## dried a-SiO2 slab with a free OH coverage of 1.4 nm⁻² and strained Si exposed at the surface, C atom (in C4H10Al; bonded to 3 H and C; one of 2 alike) of reacted AlEt3 (split into C4H10Al (on O) and C2H5 (on Si)), areal coverage of 0.69 per square nanometer
PBEsol ΔSCF on r2SCAN+rVV10 geometries results
remark: not checked against measurements; one small patch, and a learned potential made the glass; the surface is metastable, as it has a lower form; other products may be lower
core-level C 1s binding-energy shift (relative to C bonded to 3 H and C in gaseous AlEt3): -0.29 eV

## a-Al2O3 (7.2 OH/nm²), C atom (bonded to 2 H, N and C; one of 2 alike) of intact adsorbed HNEt2, areal coverage of 0.90 per square nanometer
PBEsol ΔSCF on r2SCAN+rVV10 geometries results
remark: not checked against measurements; one small patch, and a learned potential made the glass; the surface is metastable, as it has a lower form
core-level C 1s binding-energy shift (relative to C bonded to 2 H, N and C in gaseous HNEt2): 0.18 eV

## (0001) face of wurtzite-structure ZnO after hydroxylation, carrying 5.6 OH bridges per nm², C atom (in C2H5S; bonded to 3 H and C) of the adsorbed product of the step OH* + EtSH → SEt* + H2O, areal coverage of 0.92 per square nanometer
r2SCAN ΔSCF on r2SCAN+rVV10 geometries results
remark: not checked against measurements; the slab has an unscreened polarization field; the product may have lower forms
core-level C 1s binding-energy shift (relative to C bonded to 3 H and C in gaseous EtSH): -2.08 eV
initial-state part of the C 1s shift (relative to C bonded to 3 H and C in gaseous EtSH): -0.74 eV
final-state (screening) part of the C 1s shift (relative to C bonded to 3 H and C in gaseous EtSH): -1.34 eV

## pristine p(2×2)-reconstructed Si(100) with buckled dimers, C atom (bonded to 3 H and N) of intact adsorbed HNEtMe, areal coverage of 0.85 per square nanometer
PBEsol ΔSCF on r2SCAN+rVV10 geometries results
remark: not checked against measurements
core-level C 1s binding-energy shift (relative to C bonded to 3 H and N in gaseous HNEtMe): -0.02 eV

## bare Ru(0001), C atom (in C2H6Al; bonded to 3 H and Al) of the adsorbed product of the step AlMe3 → AlMe2* + Me*, coverage 0.99 per nm²
RPBE ΔSCF on r2SCAN+rVV10 geometries results
remark: not checked against measurements; the product may have lower forms
core-level C 1s binding-energy shift (relative to C bonded to 3 H and Al in gaseous AlMe3, after adding the adsorbate-free surface's work function): -1.10 eV

## Ir(111) (clean surface), C atom (in C8H13Pt; bonded to 3 C) of the adsorbed product of the step Pt(MeCp)Me3 → Pt(MeCp)Me2* + Me*, areal coverage of 0.98 per square nanometer
r2SCAN ΔSCF on r2SCAN+rVV10 geometries results
remark: not checked against measurements; the product may have lower forms
core-level C 1s binding-energy shift (relative to C bonded to 3 C and Pt in gaseous Pt(MeCp)Me3, after adding the adsorbate-free surface's work function): -1.49 eV
initial-state part of the C 1s shift (relative to C bonded to 3 C and Pt in gaseous Pt(MeCp)Me3, after adding the adsorbate-free surface's work function): 1.68 eV
final-state (screening) part of the C 1s shift (relative to C bonded to 3 C and Pt in gaseous Pt(MeCp)Me3, after adding the adsorbate-free surface's work function): -3.17 eV

## Mo(110) slab with a p(2×1) array of O adatoms in threefold-coordinated hollows (½ monolayer), C atom (in CH3; bonded to 3 H, and to 3 Mo of the surface) of reacted AlMe2Cl (split into CH3AlCl (on Mo and O) and CH3 (on Mo)), areal coverage of 0.89 per square nanometer
r2SCAN ΔSCF on r2SCAN+rVV10 geometries results
remark: not checked against measurements; other products may be lower
core-level C 1s binding-energy shift (relative to C bonded to 3 H and Al in gaseous AlMe2Cl, after adding the adsorbate-free surface's work function): -1.08 eV
initial-state part of the C 1s shift (relative to C bonded to 3 H and Al in gaseous AlMe2Cl, after adding the adsorbate-free surface's work function): 1.95 eV
final-state (screening) part of the C 1s shift (relative to C bonded to 3 H and Al in gaseous AlMe2Cl, after adding the adsorbate-free surface's work function): -3.03 eV

## a-Si3N4 with 4.3 NH2/nm² and 4.3 NH/nm², C atom (in C6MoO6; bonded to O and Mo; 2.2 Å above the adsorbate-free surface's top heavy atom; one of 4 alike) of reacted Mo(CO)6 (turned into C6H2MoNO6 (with NH2 from the slab, on Si)), areal coverage of 0.86 per square nanometer
r2SCAN ΔSCF on r2SCAN+rVV10 geometries results
remark: not checked against measurements; one small patch, and a learned potential made the glass; the surface is metastable, as it has a lower form; other products may be lower
core-level C 1s binding-energy shift (relative to C bonded to O and Mo in gaseous hexacarbonylmolybdenum): -2.64 eV
initial-state part of the C 1s shift (relative to C bonded to O and Mo in gaseous hexacarbonylmolybdenum): -1.61 eV
final-state (screening) part of the C 1s shift (relative to C bonded to O and Mo in gaseous hexacarbonylmolybdenum): -1.03 eV

## bare CoSi2(111), ending in a Si-Co-Si trilayer, C atom (bonded to H, 2 C and Pt; one of 3 alike) of intact adsorbed Pt(MeCp)Me3, coverage 0.91 per nm²
RPBE ΔSCF on r2SCAN+rVV10 geometries results
remark: not checked against measurements
core-level C 1s binding-energy shift (relative to C bonded to H, 2 C and Pt in gaseous Pt(MeCp)Me3, 1.43, 1.43 and 2.33 Å from its heavy neighbours, after adding the adsorbate-free surface's work function): -0.26 eV

## bare Pt(111), C atom (in C9H9O3Ru; bonded to 3 C and Ru; one of 2 alike) of the adsorbed product of the step Ru(dmbd)(CO)3 → C9H9O3Ru* + H* (Ru(dmbd)(CO)3 dissociates at a C-H bond of one of the diene's methyls; dmbd = 2,3-dimethylbutadiene), coverage 0.94 per nm²
PBEsol ΔSCF on r2SCAN+rVV10 geometries results
remark: not checked against measurements; the program warned about the relaxation's electronic state; the product may have lower forms
core-level C 1s binding-energy shift (relative to C bonded to 3 C and Ru in gaseous Ru(dmbd)(CO)3, after adding the adsorbate-free surface's work function): -0.85 eV

## amorphous HfO2 with 6.7 OH per nm², C atom (in CHO2; bonded to H and 2 O) of reacted HCOOH (split into CHO2 (on Hf) and H (on O)), coverage 0.84 per nm²
HSE06 ΔSCF on r2SCAN+rVV10 geometries results
remark: not checked against measurements; one small patch, and a learned potential made the glass; other products may be lower; less sure, as electrons probably drifted into a level that the hole pulls down
core-level C 1s binding-energy shift (relative to C bonded to H and 2 O in gaseous HCOOH): -2.68 eV

## W(110) (clean surface), C atom (in C10H9ClHf; bonded to 2 C and Hf, and to 2 W of the surface) of reacted HfCp2Cl2 (split into C10H9ClHf (on W), H (on W) and Cl (on W)), areal coverage of 0.88 per square nanometer
RPBE ΔSCF on r2SCAN+rVV10 geometries results
remark: not checked against measurements; other products may be lower
core-level C 1s binding-energy shift (relative to C bonded to H, 2 C and Hf in gaseous HfCp2Cl2, after adding the adsorbate-free surface's work function): -1.33 eV

## Co(0001) (clean surface), C atom (in C4H10Ga; bonded to 3 H and C; one of 2 alike) of reacted GaEt3 (split into C4H10Ga (on Co) and C2H5 (on Co)), areal coverage of 1.19 per square nanometer
RPBE ΔSCF on r2SCAN+rVV10 geometries results
remark: not checked against measurements; other products may be lower
core-level C 1s binding-energy shift (relative to C bonded to 3 H and C in gaseous GaEt3, after adding the adsorbate-free surface's work function): -1.05 eV

## SiO2 on 4H-SiC(0001) and (000-1), added C atom (bonded to 2 C at 1.38 to 1.45 Å and 1 Si at 1.86 Å; 2.4 Å into the 4H-SiC from the interface at the C face (000-1) of 4H-SiC) at interstitial C (charge 0; 2.4 Å into the 4H-SiC from the interface at the C face (000-1) of 4H-SiC) in a stack
r2SCAN ΔSCF on HSE06 geometries results
remark: atoms' shifts narrowly missed their lab check; one small model of the interface
core-level C 1s binding-energy shift (relative to the mean line inside the 4H-SiC without the defect): 1.09 eV